Simulation summary

According to hybrid DFT (HSE06), gallium incorporated on the germanium sublattice in rutile GeO₂ (P4₂/mnm) (charge 0, spin 1/2, about Cs symmetry, nucleus: Ge with 6 O at 1.83 to 2.00 Å, 2.0 Å from the atom with the most spin) (remark: the isotropic part lacks core polarization) has a principal ⁷³Ge hyperfine value (smallest in size) of 5.64 MHz, a principal ⁷³Ge hyperfine value (middle in size) of 5.82 MHz and a principal ⁷³Ge hyperfine value (largest in size) of 6.27 MHz.